First-principles data

Y4Co3Ga16 [P4/mmm], (111)-oriented surface, spin polarization neglected
functional: r²SCAN
surface energy γ: 1.31 J/m2

hexagonal YFeO3 [P63cm]
functional: r2SCAN+U, for one domain at 0 K
absolute c-axis piezoelectric strain coefficient d_33: 0.1 pC/N

ScSbO4 [I41md]
functional: r²SCAN
α_V/3 at 300 K (r2SCAN, full QHA): 3.8 10⁻⁶/K
fraction of the positive contribution to thermal expansion canceled by modes with negative Grüneisen parameters at 300 K (r2SCAN): 15 %
ratio of lattice thermal conductivity to coefficient of linear thermal expansion at 300 K (r2SCAN): 5.23 MW/m

BiScTe3 [C2/c], temperature: 600, bands: hse06, carriers: holes, doping: 19
functional: perturbation theory (r2SCAN)
electronic dielectric constant supplied to AMSET: 14.6

ScGa3HO5 [C2/m]
functional: Boltzmann equation in r2SCAN
coherence fraction κ_C/(κ_P + κ_C) at 300 K from r2SCAN BTE calculations: 7.54 %
κ_ph anisotropy (most conductive over least conductive direction) at T = 300 K in r2SCAN: 4.6
lowest directional κ_L at 300 K (r2SCAN): 2.39 W/m-K
mean fractional phonon linewidth ⟨Γ/ω⟩ at T = 300 K from r²SCAN: 1.9 %
directionally averaged lattice thermal conductivity κ_L at 300 K from the r2SCAN phonon BTE: 5.67 W/m-K

Cr4Ti5GeO18 [P-1]
functional: HSE06, on the structure from r2SCAN+U, of the electrons alone, at long wavelengths
optical refractive index: 2.302

double perovskite LiSr2ReO6 [I4/m], gap: HSE06, wavelength: 267, period: 108, width: 32, height: 161
functional: r2SCAN with the gap of HSE06, with independent particles
film refractive index at 267 nm: 2.43
extinction coefficient κ of the film at a wavelength of 267 nm: 1.41

Y5ZrN4F4 [R-3m]
functional: r2SCAN+D4
minimum ħω_p over polarizations: 0.06 eV
ratio of the second-largest to the largest principal plasma energy: 1
flat-surface solar absorptance: 47 %

ScAl9N10 [P3m1]
functional: r²SCAN
modulus of rigidity (G): 124 GPa
elastic modulus (E): 308 GPa

Hf(TeO3)2 [P21]
functional: r2SCAN+rVV10
density: 6.38 g cm⁻³
ΔE vs. competing phases: 30 meV/atom
E_coh per atom: 5.22 eV per atom

LuMgAuS3 [R3m]
functional: HSEsol
magnetic moment: 0.00 μB/atom

MoGeAs [Cm], temperature: 300
functional: Boltzmann equation in PET-MAD, on a structure that the potential relaxed and DFT didn't
ratio of coherences' conductivity κ_C to total lattice thermal conductivity at 300 K (Boltzmann equation, machine-learned force field): 0.68 %
Γ_4ph/Γ_total of heat-carrying modes (300 K, BTE, ML potential): 4.5 %
phonon MFP at 50% of cumulative κ_L at 300 K from the Boltzmann transport equation with an MLIP: 45.0 nm
κ_lat (a axis, 300 K, MLIP-BTE): 11.79 W/m-K
lattice thermal conductivity κ_b at 300 K from BTE calculations with an ML potential: 12.42 W/m-K
lattice thermal conductivity along the c axis at 300 K (BTE, MLIP): 12.54 W/m-K

AgHg2InS4 [I-42m]
functional: r²SCAN
E_form: -0.39 eV per atom

L12 Fe3Ga
functional: r²SCAN
E_form: -0.12 eV per atom

TiVOs6B16 [R3m]
functional: r²SCAN
plasma energy ħω_p (r2SCAN): 2.91 eV
line resistivity at 8 nm linewidth and 300 K (square cross-section, r2SCAN): 52.8 μΩ·cm
ρ_ph(77 K) from Ziman's formula with r2SCAN: 4.89 μΩ·cm
Drude relaxation time at 300 K (r2SCAN): 12.4 fs
relative temperature coefficient of the electron-phonon resistivity, d(ln ρ)/dT, at 300 K: 0.446 % per K
ratio of the largest to the smallest principal resistivity calculated with r2SCAN: 2.10

AlSBr [P213]
functional: r²SCAN
magnetic moment: 0.00 μB/atom

ZnAl [P63/mmc]
functional: r²SCAN
modulus of rigidity (G): 29 GPa
elastic modulus (E): 78 GPa

MnP-type WP [Pnma]
functional: the Boltzmann equation for a metal (on r2SCAN's electron-phonon coupling, with PBEsol's spin-orbit correction)
conduction-electron mean free path at 300 K calculated with r2SCAN plus any correction for spin-orbit interaction: 4.4 nm
r2SCAN electron-phonon resistivity at 300 K, SOC-corrected where applicable: 43.67 μΩ·cm
electrical resistivity of a square nanowire 8 nm wide at 300 K: 46.0 μΩ·cm
Drude relaxation time at 300 K (r2SCAN, with any spin-orbit correction): 8.9 fs
maximum-to-minimum directional resistivity ratio from r2SCAN with any spin-orbit coupling correction: 2.44
minimum over directions of the phonon-limited resistivity ρ at 300 K (r2SCAN, with SOC correction if any): 32.59 μΩ·cm

BaCu4Te2 [Cmmm], (061)-oriented surface
functional: PBEsol
E_vac − E_F: 3.52 eV

NaLu6Sn2N9 [P-31m], (2-1-12)-oriented surface
functional: r2SCAN+rVV10
ionization potential (IP): 3.78 eV

MgAlRhO4 [Imma]
functional: a fit to the RPA's screening (on r2SCAN's bands)
inverse range of the dielectric screening: 1.44 Å⁻¹

Sr2CaGa8 [Immm], wavelength: 633, thickness: 10
functional: r2SCAN, from the optical spectrum
ω_p,intra: 3.93 eV

Nd2Zn5Ge3 [Amm2]
functional: r²SCAN
remark: 4f moments left out
magnetic moment: 0.00 μB/atom

WMoTe2Se2 [P-6m2]
functional: rev-vdW-DF2
density: 8.38 g cm⁻³
ΔE vs. competing phases: 30 meV/atom